First-principles data

NbHf3O8 (space group C222, no. 21), under uniaxial strain of +0.8% in the [100] direction | DFT (PBEsol) | longest distance from Hf to its first shell of neighbours 2.114 Å | mean transverse strain -0.352 %
ordered Sc0.5In0.25Al0.25N (space group C2/m, no. 12), under uniaxial strain of +0.8% in the [100] direction | AM05 | theoretical band gap 1.57 eV
TiTaGe4 (space group F222, no. 22), +1% biaxial strain parallel to (100), zero out-of-plane strain | DFT (PBE) | density of states within about 0.2 eV of the Fermi level 0.358 states/eV per atom | energy relative to the unstrained cell 3.109 meV/atom | mean in-plane stress, positive in tension 3.222 GPa
V3Ge (space group P63/mmc, no. 194) | rSCAN | net magnetic moment 0.27 μB/atom